DFT results

formula; space group; case; method; result
hexagonal TlCu6Pt; No. 187; -; PET-OMat-S (machine-learned potential); "c11 77.99 GPa; c12 210.8 GPa; c13 99.79 GPa; c33 211.0 GPa; c44 23.80 GPa"
CdSn5Te6; C2/m; +1% biaxial strain in the (001) plane; DFT (r2SCAN); mean atomic volume 31.9 Å³ per atom
tetragonal Rh2MnTi; No. 123; at the lattice parameters of ScMnRh2; WC; "electronic density of states near the Fermi level (within about 0.2 eV) 0.524 states/eV per atom; average v_F 3.289 10⁵ m/s; spin polarisation in the vicinity of the Fermi level 6.18 %; highest spin moment of any atom 3.628 Bohr magnetons; magnetocrystalline anisotropy energy E_MCA (positive favors an easy axis) 0.000 meV atom⁻¹; magnetocrystalline anisotropy energy per unit volume (positive values favor an easy axis) -0.003 MJ/m³"
orthorhombic NiCoFe; No. 62; -; EAM (force field); lowest ω_opt(Γ) (< 0 if imaginary) 102.1 1/cm